crystal	space group	case	theory	remark	result	lab value
Al2Eu	Fd-3m	-	LDA (VWN)	-	net magnetic moment 2.32 μB/atom	-
CdBaAsF	P4/nmm	uniaxial strain ε = +3% along [001]	r²SCAN	-	volume 24.0 Å³/atom	-
Sn2ScKO6	P4/mmm	-	r²SCAN	doubtful: it includes the strain energy of another functional's geometry	formation energy -2.12 eV/atom	-
YVSe2Te2	P-6m2	on the lattice of ScVSe2Te2	PBE+D3(BJ)	-	net magnetic moment 0.20 μB/atom	-
VBa2O4	P2_1/c	-	PBE+U	-	volume 18.0 Å³/atom	-
CrGaS2Cl2	Pmm2	-	rev-vdW-DF2	-	density 3.507 g/cm³; mean distance to the nearest neighbour 2.389 Å; lattice constant a 3.448 Å; lattice constant b 4.840 Å; lattice constant c 7.285 Å; mean distance from the Cl site to its 2 nearest neighbours 2.385 Å	-
Pt3VSe8	P-3m1	uniaxial ε_[1-100] = +2%, ε⊥ = 0	PBE	-	net magnetic moment 0.14 μB/atom	-
As4S4TeSe	Imm2	uniaxial ε_[100] = +3%, ε⊥ = 0	rev-vdW-DF2	-	energy relative to the unstrained cell 5.079 meV/atom; uniaxial stress, positive in tension 1.960 GPa	-
α-Nb2C	Pnma	(001) plane strained biaxially by +1.5%	PBEsol	-	lattice constant a 11.02 Å; lattice constant b 3.114 Å; lattice constant c 4.891 Å; density 7.831 g/cm³; mean distance to the nearest neighbour 2.176 Å; shortest distance from C to its first shell of neighbours 2.176 Å	unstrained Nb2C (hexagonal): density 7.8 g/cm³ (298 K)
NiFe3N	Pm-3m	-	RPBE	-	density of states at the Fermi level 0.955 states/eV per atom; spin polarisation near the Fermi level -47.84 %; largest spin moment on one atom 2.289 μB	-
ZrGeSi2O8	C2/m	8 GPa	HSE06@PBE	-	theoretical band gap 5.23 eV	-
SnZrSr2O6	P4/mmm	-	MACE-MPA-0 (machine-learned potential)	-	energy relative to the Amm2 structure 0.31 meV/atom	-
CoB	Pnma	-	rSCAN	doubtful	density of states within about 0.2 eV of the Fermi level 0.202 states/eV per atom	-
MgSiTa2O8	P2	-	PBEsol	-	density 7.408 g/cm³; mean distance to the nearest neighbour 1.860 Å; lattice constant a 4.516 Å; lattice constant b 5.482 Å; lattice constant c 4.911 Å; β of the conventional cell 91.07 °	-
Zr2TiHfO8	P-1	(001) plane strained biaxially by +3%	PBEsol	-	volume 12.4 Å³/atom	-
Fe4Hf4Ge7	I4/mmm	-	PBE	-	net magnetic moment 0.14 μB/atom	-